DFT results

Q: What does rev-vdW-DF2 give for Ru(Me-amd)2 adsorbed on Ru(0001) (Me-amd: N,N'-dimethylacetamidinate)?
A: The net Bader charge on the adsorbate is -0.75 e, the work function change on adsorption (one adsorbate per 1.59 nm²) is -1.35 eV and the highest harmonic wavenumber of the adsorbate is 3034 cm-1.

Q: What does rev-vdW-DF2 give for adsorbed CCHC(C)O on Mo(110)?
A: The net Bader charge on the adsorbate is -2.25 e, the work function change on adsorption (one adsorbate per 1.12 nm²) is 0.14 eV and the highest harmonic wavenumber of the adsorbate is 3043 cm-1.

Q: What does r2SCAN+rVV10 give for acetylacetone (enol) adsorbed on α-cristobalite SiO2(101) with 2.4 OSiMe3 and 2.4 OH per nm² (molecular adsorption, coverage 0.61 nm⁻²) (remark: distant slab atoms move, so it may depend on the cell's size; one of several forms of this termination; at best metastable, as a reacted form is lower in r2SCAN+rVV10)?
A: The net Bader charge on the adsorbate is 0.03 e and the vacuum level shift on adsorption is -0.55 eV.

Q: What does rev-vdW-DF2 give for cyclo[CCH2CH2CHCHCH2CHCH] adsorbed on Rh(211)?
A: The net Bader charge on the adsorbate is -0.22 e, the work function change on adsorption (one adsorbate per 1.07 nm²) is -0.95 eV and the highest harmonic wavenumber of the adsorbate is 3024 cm-1.